First-principles data

Formula & Case & Functional & Remark & Preferred charge state for a Fermi level at the valence band top of amorphous HfO$_2$ [e] & Stable charge state at the CBM of amorphous HfO$_2$ [e] \\
\hline
interstitial O atom in the vicinity of the a-HfO$_2$/a-Al$_2$O$_3$ interface & 5.5 Å into the amorphous Al2O3 from interface 1, bonded to 1 Al + 1 O at charge +1, bonded to 3 Al at charge -2 & r2SCAN meta-GGA & one site in one model; shallow levels aren't counted & 0.00 & -2 \\